Relaxed structures from a DFT study of O on P's site next to P on In's site in InP (F-43m)

They can include metastable forms, forms that only their symmetry keeps from distorting, and reference structures, such as a clean host or a free molecule. Many lattices were held, and may come from another functional. Learned potentials proposed many of the starting structures, and made any amorphous part.

A supercell with the defect (31 In, 1 O and 32 P atoms, charge +1), relaxed in r2SCAN:
64
Lattice="0 0 11.8134 0 11.8135 0 -11.8135 0 0" pbc="T T T"
In -0.008 -0.001 0.008
In -5.904 5.896 0.011
In -0.01 5.903 0.005
In -8.891 8.827 0.041
P -4.403 1.5 1.417
P -10.27 1.441 1.508
P -7.385 4.409 1.498
P -1.479 4.431 1.476
P -10.353 7.364 1.527
P -4.469 7.446 1.517
P -7.378 10.346 1.46
P -1.496 10.33 1.491
In -2.921 0.088 2.926
In -11.746 2.987 2.921
In -5.822 2.976 2.931
In -2.932 5.972 2.93
In -8.83 5.943 3.007
In -11.786 8.884 3.006
In -5.946 8.952 3.024
In -8.777 11.78 3.025
P -1.404 1.506 4.4
P -4.403 4.49 4.407
P -7.104 1.381 4.526
P -10.269 4.4 4.466
P -1.509 7.445 4.468
P -7.389 7.482 4.535
P -10.244 10.326 4.53
P -4.514 10.61 4.513
In -2.922 2.978 5.818
In -11.793 0.011 5.896
P -5.851 0.043 5.864
In -8.777 2.882 5.94
In -5.899 5.928 5.896
In -0.008 5.899 5.908
In -3.025 8.948 5.938
In -8.811 8.918 6.162
P -4.515 1.394 7.111
P -10.244 1.377 7.394
P -7.378 4.448 7.375
P -1.496 4.414 7.389
P -10.366 7.353 7.438
P -4.532 7.478 7.389
P -1.459 10.343 7.377
O -7.796 9.925 7.795
In -11.786 2.901 8.836
In -5.946 2.883 8.77
In -3.016 5.939 8.836
In -6.163 8.916 8.803
In -8.81 11.558 8.802
In -3.024 11.783 8.772
In -8.891 5.866 8.894
In -0.048 8.829 8.892
P -7.39 1.372 10.238
P -4.533 10.332 10.241
P -1.509 1.439 10.276
P -4.468 4.391 10.274
P -10.354 4.38 10.357
P -7.429 7.348 10.372
P -1.529 7.364 10.356
P -10.365 10.283 10.367
In -2.933 2.978 11.748
In -5.9 0.011 11.792
In -8.831 2.9 11.778
In -3.018 8.883 11.781

A supercell with the defect (31 In, 1 O and 32 P atoms, charge +1), relaxed in HSE06:
64
Lattice="0 0 11.8134 0 11.8135 0 -11.8135 0 0" pbc="T T T"
In -0.009 0 0.01
In -5.904 5.896 0.01
In -0.01 5.902 0.005
In -8.892 8.825 0.045
P -4.402 1.502 1.413
P -10.27 1.441 1.509
P -7.385 4.411 1.495
P -1.478 4.431 1.476
P -10.355 7.364 1.529
P -4.469 7.447 1.515
P -7.376 10.347 1.459
P -1.495 10.332 1.493
In -2.92 0.093 2.924
In -11.746 2.986 2.924
In -5.817 2.981 2.925
In -2.931 5.974 2.928
In -8.831 5.941 3.008
In -11.786 8.885 3.008
In -5.945 8.953 3.025
In -8.774 11.779 3.025
P -1.404 1.507 4.401
P -4.402 4.493 4.405
P -7.099 1.388 4.519
P -10.269 4.399 4.467
P -1.511 7.446 4.469
P -7.39 7.484 4.535
P -10.241 10.325 4.532
P -4.512 10.616 4.511
In -2.92 2.982 5.814
In -11.789 0.01 5.896
P -5.846 0.052 5.854
In -8.773 2.881 5.942
In -5.898 5.931 5.895
In -0.009 5.898 5.907
In -3.026 8.95 5.94
In -8.814 8.912 6.17
P -4.512 1.395 7.104
P -10.241 1.375 7.395
P -7.376 4.448 7.373
P -1.496 4.414 7.389
P -10.369 7.349 7.442
P -4.534 7.48 7.39
P -1.459 10.343 7.377
O -7.805 9.916 7.804
In -11.786 2.899 8.836
In -5.945 2.882 8.767
In -3.016 5.938 8.835
In -6.17 8.912 8.808
In -8.814 11.55 8.808
In -3.025 11.781 8.77
In -8.892 5.861 8.895
In -0.049 8.827 8.894
P -7.39 1.372 10.236
P -4.534 10.33 10.239
P -1.51 1.438 10.274
P -4.468 4.392 10.273
P -10.355 4.378 10.357
P -7.433 7.346 10.374
P -1.531 7.365 10.357
P -10.369 10.279 10.372
In -2.931 2.978 11.747
In -5.898 0.012 11.788
In -8.831 2.898 11.779
In -3.017 8.886 11.783

A supercell with the defect (31 In, 1 O and 32 P atoms, charge +1), relaxed in PBEsol:
64
Lattice="0 0 11.8134 0 11.8135 0 -11.8135 0 0" pbc="T T T"
In -0.008 -0.001 0.01
In -5.902 5.893 0.014
In -0.011 5.902 0.004
In -8.891 8.826 0.043
P -4.403 1.499 1.416
P -10.27 1.442 1.508
P -7.384 4.408 1.499
P -1.48 4.43 1.476
P -10.354 7.362 1.527
P -4.469 7.446 1.517
P -7.378 10.348 1.457
P -1.496 10.329 1.491
In -2.92 0.089 2.926
In -11.747 2.987 2.922
In -5.819 2.976 2.931
In -2.933 5.972 2.93
In -8.83 5.942 3.006
In -11.787 8.882 3.005
In -5.945 8.955 3.024
In -8.775 11.78 3.027
P -1.403 1.506 4.4
P -4.402 4.491 4.408
P -7.101 1.382 4.524
P -10.269 4.4 4.466
P -1.51 7.444 4.469
P -7.391 7.483 4.532
P -10.246 10.324 4.528
P -4.512 10.61 4.509
In -2.92 2.979 5.818
In -11.791 0.011 5.896
P -5.854 0.038 5.87
In -8.774 2.88 5.94
In -5.9 5.932 5.894
In -0.009 5.897 5.908
In -3.026 8.949 5.937
In -8.813 8.916 6.163
P -4.512 1.397 7.112
P -10.246 1.379 7.396
P -7.378 4.45 7.372
P -1.496 4.416 7.391
P -10.366 7.352 7.44
P -4.533 7.478 7.389
P -1.458 10.343 7.377
O -7.785 9.939 7.782
In -11.787 2.901 8.837
In -5.946 2.883 8.766
In -3.018 5.938 8.837
In -6.166 8.915 8.806
In -8.813 11.558 8.805
In -3.026 11.783 8.771
In -8.891 5.864 8.894
In -0.05 8.828 8.892
P -7.392 1.375 10.238
P -4.533 10.331 10.243
P -1.509 1.438 10.276
P -4.469 4.39 10.275
P -10.354 4.38 10.357
P -7.43 7.345 10.375
P -1.53 7.364 10.357
P -10.367 10.28 10.368
In -2.932 2.977 11.748
In -5.9 0.013 11.789
In -8.831 2.901 11.779
In -3.018 8.883 11.783

A supercell with the defect (31 In, 1 O and 32 P atoms, charge +1), relaxed in RPBE:
64
Lattice="0 0 11.8134 0 11.8135 0 -11.8135 0 0" pbc="T T T"
In -0.013 0.003 0.018
In -5.902 5.889 0.017
In -0.011 5.904 0.003
In -8.891 8.827 0.042
P -4.401 1.499 1.416
P -10.267 1.439 1.511
P -7.387 4.403 1.502
P -1.481 4.431 1.476
P -10.355 7.362 1.528
P -4.472 7.448 1.517
P -7.377 10.349 1.456
P -1.499 10.326 1.496
In -2.924 0.087 2.931
In -11.744 2.99 2.919
In -5.821 2.973 2.934
In -2.931 5.976 2.927
In -8.829 5.941 3.006
In -11.786 8.885 3.007
In -5.944 8.957 3.025
In -8.771 11.783 3.03
P -1.403 1.507 4.399
P -4.401 4.491 4.407
P -7.098 1.372 4.535
P -10.266 4.398 4.469
P -1.509 7.444 4.471
P -7.391 7.481 4.528
P -10.245 10.325 4.526
P -4.52 10.611 4.519
In -2.924 2.976 5.819
In -11.791 0.012 5.894
P -5.866 0.023 5.883
In -8.771 2.877 5.938
In -5.899 5.931 5.892
In -0.011 5.892 5.906
In -3.026 8.952 5.933
In -8.815 8.912 6.15
P -4.52 1.388 7.109
P -10.246 1.381 7.396
P -1.499 4.411 7.393
P -7.377 4.451 7.371
P -10.368 7.351 7.436
P -4.529 7.478 7.388
P -1.456 10.345 7.375
O -7.769 9.955 7.765
In -11.786 2.9 8.835
In -5.944 2.881 8.763
In -3.021 5.938 8.833
In -6.153 8.914 8.807
In -8.816 11.569 8.808
In -3.026 11.788 8.768
In -8.891 5.865 8.893
In -0.05 8.829 8.892
P -7.392 1.378 10.238
P -4.529 10.333 10.242
P -1.509 1.436 10.276
P -4.472 4.389 10.273
P -10.355 4.38 10.358
P -7.426 7.345 10.375
P -1.533 7.363 10.356
P -10.37 10.285 10.371
In -2.932 2.979 11.745
In -5.899 0.015 11.789
In -8.83 2.899 11.778
In -3.021 8.887 11.782
